Computed values

formula & space group & system & theory & remark & result \\
\hline
amorphous gallium zinc oxide (2:1 Ga:Zn) with one O replaced by N & - & O site originally coordinated by two Ga at 1.83 and 1.84 Å and one Zn at 2.02 Å & HSE06 (relaxed in HSE06) & a learned potential made the glass; not checked against measurements, and a related check on crystals missed; one site in one model & ΔE$_{rxn}$ of O vacancy filling (½N$_2$ reference, charge 0 → -1, E$_F$ = E$_C$, negative when favored) 0.02 eV \\
CH$_4$ on unpassivated amorphous HfO$_2$ & - & associative (non-dissociative) adsorption at 0.84 nm⁻² & r²SCAN+rVV10 & not checked against measurements; one small patch, and a learned potential made the glass & E$_{ads}$ (negative for stable adsorption) -0.46 eV \\
additional O atom in a-Ti$_{47}$N$_{33}$O$_{20}$ & - & single amorphous cell, rate-limiting saddle of the minimum-barrier percolation path, nearby Ti at 1.93, 2.00, 2.08 and 2.15 Å, without ZPE correction & r2SCAN meta-GGA & not checked against measurements; the glass itself settled at a site, which makes this unsure; a most stable site has a host atom moved to another place, and a lower one may have been missed; an unconverged hop may be higher; exchange with the host's own atoms wasn't searched, and may be easier; for H in metallic glasses such barriers are mostly above the measured ones; a learned potential made the glass & activation energy for diffusion 3.19 eV \\
O interstitial near the interfaces of a HfO$_2$/SiO$_2$/Si(110) gate stack & - & amorphous SiO$_2$ side, 1.1 Å from Si/SiO$_2$ interface 1 at the upper Si(110) face, 0 charge state bonded to 2 Si, -2 state to 2 Si & r2SCAN meta-GGA & one site in one model; its rebonding leaves an atom further out short of a bond; the defect moves or rebonds away from this site; the same calculation in HSE06 missed its lab check & effective correlation energy U for defect charge q = -1 -4.08 eV \\
3C-carborundum & - & iridium-for-silicon substitution, 3C polytype, charge 0, spin 1/2, about Cs symmetry, nucleus: C with 4 Si at 1.88 to 1.89 Å, 4.77 Å from the atom with the most spin, mean of 2 alike, the 4th highest in isotropic coupling's size of 4 such & r²SCAN on HSE06 geometries & probably depends on the cell's size & spin-up minus spin-down electron count in the atom's Voronoi cell 0.007 electrons \\
oxygen vacancy (V_O) close to the interface between amorphous HfO$_2$ and amorphous SiO$_2$ & - & 1.4 Å into the amorphous SiO2 from interface 2, total charge +1, reaction: H in the O vacancy → the vacancy + H on a nearby anion & HISS + transition-state theory with a kT/h prefactor & one path at one site in one model; an end point may not be fully relaxed; may include a change elsewhere in the stack; more than one step, with one saddle converged; not checked against measurements & log10(k$_{rev}$/s⁻¹) with zero-point energy correction at 125 °C -15.4; log10(k$_{rev}$/s⁻¹) with zero-point energy correction at 400 °C -3.6 \\
amorphous In-Ga mixed oxide with a molar In-to-Ga ratio of 3:1 & - & In atom (neighbours O at 2.05, 2.13, 2.21 and 2.33 Å; H at 1.79 Å; nearest metal In at 3.14 Å; 1.79 Å from the defect) at interstitial H (charge -1; as H on metal; nearest metals In at 1.8 Å, Ga at 2.1 Å, In at 2.7 Å, In at 2.9 Å and In at 3.3 Å) & r2SCAN meta-GGA & such values missed their lab check, which had only other elements; a learned potential made the glass; usually not the lowest form at this charge; the sign means little, as η is near 1 & ¹¹⁵In NQCC (C_Q) 373 MHz; quadrupolar asymmetry 0.95 \\
InMe3 adsorbed on fluorinated rutile GeO2(110), with 5.6 terminal F and 5.6 bridging F per nm² & - & coverage 0.93 per nm², reacted: split into InC2H6 (on F) and CH3F (with F from the surface, unbound), 1 In-C bond opened & HSE06-D3//r²SCAN+rVV10 & not checked against measurements; depends on the slab's thickness; other products may be lower & reactive adsorption energy relative to the gas-phase molecule (negative = exothermic) -1.54 eV \\
clean p(2×2)-reconstructed Si$_{0.5}$Ge$_{0.5}$(100) surface with asymmetric dimers & - & Al atom (bonded to 3 Cl, and to Ge of the surface) of intact adsorbed AlCl3, adsorbate coverage of 0.82 per nm² & PBEsol ΔSCF on r²SCAN+rVV10 geometries & not checked against measurements; one random arrangement of the alloy & Al 2p3/2 CLS relative to Al coordinated to 3 Cl in an isolated AlCl$_3$ molecule -3.25 eV \\
the second transition state in the aqueous oxidation of the Si-Si bond of Si(SiH3)(OH)2-SiH3 (a cluster model of silicon) by HO2⁻ & - & 4 further explicit waters, etchant at 1 mol/L, multistep oxidation; at this point: Si-O forms, Si-Si breaks, O-O breaks and H transfer & ωB97M-V/SMD//B3LYP-D4 & - & WBI of the Si–Si bond to the leaving group 0.64; net atomic charge of the silicon centre from intrinsic atomic orbitals 1.24 e; IAO charge on the leaving Si 0.26 e \\
cleavage of SiH$_3$N(CH$_3$)$_2$* into SiH$_2$N(CH$_3$)$_2$* + H* on a NiSi$_2$(111) slab terminated by Si and pre-covered by 7.8 CO per nm² & - & A = 1.15 nm² & harmonic transition-state theory on optB88-vdW//rev-vdW-DF2 & the same calculation in rev-vdW-DF2 missed its lab check on clean surfaces' barriers; the surface itself rearranges; an adsorbed state may be short-lived; the layer has a lower arrangement that the search missed; the layer is metastable; may be too fast, as any rise to the separated fragments isn't counted & log10(k$_1$/s⁻¹), forward step, T = 200 °C 4.2; log10(k$_1$/s⁻¹), forward step, T = 300 °C 5.7; log10(k$_1$/s⁻¹), forward step, T = 400 °C 6.7 \\
calcium difluoride (CaF$_2$) & Fm-3m & migration of the helium interstitial, path: the lowest for long-range travel, charge 0 & r2SCAN meta-GGA & not checked against measurements & lowest principal component of the activation elastic dipole tensor, transition state minus the orientation average of the ground state (positive if the crystal expands) 2.7 eV; intermediate principal component of the activation elastic dipole, saddle point minus orientation-averaged ground state (positive if it expands the crystal) 3.1 eV; largest principal value of the saddle-point elastic dipole tensor relative to the orientationally averaged ground-state dipole tensor (positive for lattice expansion) 4.8 eV \\
reaction Si2H6* → 2 SiH3* on Ni/Si-terminated NiSi(111) precovered with 1.9 Me-amd per nm² & - & 1.54 nm² cell, Me-amd: N,N'-dimethylacetamidinate & harmonic transition-state theory on rev-vdW-DF2 & this method missed its lab check on clean surfaces' barriers; an adsorbed state may be short-lived; the search may have missed a lower arrangement of the layer; the barrier may be far too high, as the top wasn't joined to the reactant; getting through the layer probably has a higher barrier; no saddle, as the path falls straight to the products & log10(k$_1$/s⁻¹), forward step, T = 200 °C 6.6; log10(k$_1$/s⁻¹), forward step, T = 300 °C 7.2; log10(k$_1$/s⁻¹), forward step, T = 400 °C 7.6 \\
hexagonal La2O3 & P-3m1 & Bi on La's site, net spin 1 μB at charge -1 and 0 μB at charge -2 & DD-r²SCAN + one-dimensional multiphonon theory with HSE06 coupling & one charge is never the lowest (negative U); the same atoms are lower as another defect; depends on where the coupling is taken; such values missed their lab check badly, and real capture can be far faster & direct multiphonon electron capture cross-section at 300 K, charge state -1 2.3e-17 cm² \\
amorphous In-Ga-Zn-O (In:Ga:Zn = 1:3:2) & - & O atom (bonded to 1 In and 2 Ga; 3.39 Å from the defect) at interstitial H (charge -1; as a hydroxyl; nearest metals Ga at 2.3 Å, Zn at 2.5 Å, Zn at 3.0 Å, In at 3.2 Å and Zn at 3.4 Å) & r2SCAN meta-GGA & such values missed their lab check; a learned potential made the glass; metals trap two of the electrons, and in HSE06 such forms are almost never as stable as charge +1 & ¹⁷O quadrupolar coupling constant C_Q -3.80 MHz; quadrupolar asymmetry 0.82 \\
wurtzite-phase ZnO(0001) with a bridging OH density of 5.6 nm⁻² & - & etch step *Zn + *OH + HF(g) + HF(g) → *Zn-F + HF(g) + H2O(g) (HF turning OH into H2O, with a second HF as the proton's relay), in-plane cell area of 1.08 nm² & r²SCAN+rVV10 & the polar slab has an unscreened field; the saddle covers only a later part of the step; so low a frequency is only rough & TS imaginary frequency (lower bound) 48 cm⁻¹ \\
amorphous Ga-Zn mixed oxide with a molar Ga-to-Zn ratio of 1:1 & - & Zn atom (neighbours O at 1.86, 1.92, 2.05 and 2.28 Å; nearest metal Ga at 2.73 Å; 1.53 Å from the defect) at an O vacancy (charge +2; the missing O was bonded to 2 Ga and 1 Zn; nearest metals Zn at 1.5 Å, Ga at 2.1 Å, Ga at 2.9 Å, Zn at 3.1 Å and Ga at 3.3 Å) & LAK ΔSCF on r²SCAN geometries & not checked against measurements; a learned potential made the glass; includes a lasting rearrangement of the glass; without the cell's charged background, about 0.2 eV higher per unit of positive charge & core-electron binding energy shift ΔCEBE of Zn 2p from the Zn mean in the defect-free film 0.56 eV \\
Al_Ga near the a-Al$_2$O$_3$/a-InGaZnO$_4$ interface & - & 1.1 Å into the amorphous InGaZnO4 from interface 1, at a site bonded to 4 O, Fermi level at the VBM of amorphous InGaZnO4, against fcc Al and α-Ga & r2SCAN meta-GGA & one site in one model; not checked against measurements & formation energy (q = +1) -3.06 eV; formation energy (q = 0) -2.89 eV \\
normal spinel magnesium aluminum oxide & - & silver in an interstitial position & HSE06 hybrid DFT & a lower state may be missing; less sure for a partly filled d or f shell; the host's gap may be too narrow; this method missed its lab check & E(+3/+2) - E$_{VBM}$ 0.78 eV; E$_{CBM}$ - E(+3/+2) 6.40 eV; E(+2/+1) - E$_{VBM}$ 1.42 eV; E$_{CBM}$ - E(+2/+1) 5.76 eV; E(+1/-1) - E$_{VBM}$ 6.44 eV; E$_{CBM}$ - E(+1/-1) 0.74 eV \\
aqueous reaction C2H8O2Si2 (SMILES C[Si]1(C)O[SiH2]O1) + HF → SiF(CH3)2(OSiH2OH) & - & un-ionized molecules at 1 M in pure water, without explicit solvation & ωB97M-V/C-PCM//B3LYP-D4 & checked against only a few measurements & Gibbs free energy change for the reaction at 25 °C -120.4 kJ/mol \\
hydrogen-terminated silicon (111) with one Si-H bond per top-layer atom & - & etch step (*Si)GeCl3 + HF(g) + H2O(g) → *SiH + GeCl3F(g) + H2O(g) (HF breaking the last Ge-Si back bond, with H2O as the proton's relay), in-plane cell area of 1.15 nm² & HSE06-D3(BJ)//r²SCAN+rVV10 with a CCSD(T) cluster correction & not checked against measurements & ΔE$_{ads}$ of the co-adsorbed reactant pair (negative if favorable) -0.69 eV; E(separated products) − E(separated reactants) 0.43 eV; relative energy of the adsorbed product state (separated reactants = 0) -0.09 eV; product desorption energy (total for both gas molecules) 0.52 eV \\
beta-gallia & - & pair made of a lithium-for-gallium substitution and an indium-for-gallium substitution, charge -1, spin 1/2, on the Ga site with 4 O at a mean 1.84 Å and the Ga site with 6 O at a mean 2.00 Å, about C1 symmetry, nucleus: In with 6 O at 2.06 to 2.21 Å, part of the defect, 2.17 Å from the atom with the most spin & DD-PBE0 on HSE06 geometries & the isotropic part lacks core polarization & ¹¹⁵In isotropic hyperfine constant -98.8 MHz; b(¹¹⁵In) (A∥ = a + 2b) -3.25 MHz \\
gaseous InBr3(NCMe) & - & name: (acetonitrile)tribromoindium & binary-encounter-Bethe (BEB) theory on G0W0 levels//ωB97X-D3(BJ) & not checked against measurements & ⟨σ$_{ion}$ v⟩ for Maxwellian electrons at kT_e = 2 eV 9e-16 m³/s; ⟨σ$_{ion}$ v⟩ for Maxwellian electrons at kT_e = 3 eV 6.9e-15 m³/s; ⟨σ$_{ion}$ v⟩ for Maxwellian electrons at kT_e = 5 eV 4e-14 m³/s; ⟨σ$_{ion}$ v⟩ for Maxwellian electrons at kT_e = 10 eV 1.9e-13 m³/s \\
β-Si$_3$N$_4$(0001) with respective NH$_2$ and NH surface densities of 6.0 and 6.0 nm⁻² & - & reaction N-SiH2(NHtBu)* + N → N-SiH(NHtBu)* + NH (hydrogen abstraction by a radical; following N-H* + SiH2(NHtBu)2 → N-SiH2(NHtBu)* + tBuNH2; the grafted Si is bonded to one NH of the surface), simulation cell of area 1.50 nm² & rev-vdW-DF2//r²SCAN+rVV10 & not checked against measurements; no other adsorption site was searched & pre-reaction adsorption energy (negative = energetically favorable) -0.21 eV \\